Sn₂Au₃Mg₈ (space group Cmmm), (010)-oriented surface, t_film = 20.5 Å / hybrid DFT (HSE06) (remark: doubtful: it includes the strain energy of another functional's geometry) / E_surf: 0.85 J m⁻²
kesterite copper zinc tin selenide, Ga atom occupying a Sn lattice site (GaSn), on 1 of 4 sublattice sites / OFR2 (remark: doubtful: it includes the strain energy of another functional's geometry) / substitution energy E_sub: -0.62 eV
Mn₂CrC (space group Cmcm), neutral interstitial O (Oᵢ), 24 atoms per supercell / DFT (r2SCAN) / maximum host-atom displacement: 2.321 Å
Cd₅S₃Se₂ (space group Immm), (100)-oriented surface, t_film = 7.7 Å / DFT-PBEsol / ionization energy: 5.13 eV
RbFeMo2O8 (space group P-3) / DFT-PBEsol (remark: not the ground state) / magnetic moment per atom: 0.42 μB per atom
AlZn₂AgO₄ (space group I4̄2m), Ge atom occupying an Al lattice site (GeAl), on 1 of 4 sublattice sites / DFT (r2SCAN) / cell length a: 4.855 Å / unit-cell parameter c: 8.353 Å / average bond length at the dopant site (4 nearest neighbors): 1.775 Å / per-atom volume change ΔV/V0: 1.591 %
ZrRa₂O₄ (space group I4/mmm) / r2SCAN+rVV10 / directionally averaged hole effective mass (harmonic mean): 1.256 m₀
TiAl (space group Pmma), (010) surface, 9.7 Å film / r2SCAN+D3(BJ)-ATM / electronic density of states near the Fermi level (within about 0.2 eV): 1.047 states/eV per atom
SrBa₂Cl₆ (space group P6̄2m), S atom occupying a Cl lattice site (SCl) (12-fold site), 8.33% S-doped / hybrid DFT (HSE06) / cell length a: 8.087 Å / unit-cell parameter c: 4.511 Å / average bond length at the dopant site (12 nearest neighbors): 3.413 Å / per-atom volume change ΔV/V0: 0.700 %
Zr₂TiCr₂N₅ (space group R3m), neutral Cr vacancy (VCr) (site 1 of 2), pure-element reservoirs, 40-atom supercell / DFT (r2SCAN) (remark: not the ground state; doubtful: the cell isn't fully relaxed) / E_f: 1.29 eV
NiYSiN (space group P4/nmm), (100)-oriented surface, t_film = 5.4 Å / DFT-PBEsol / E_surf: 1.89 J m⁻²
HfIn₂O₅, thin (001)-oriented layer, thickness t ≈ 11 Å (ordered-cell indices) / rev-vdW-DF2 / ionization energy: 6.37 eV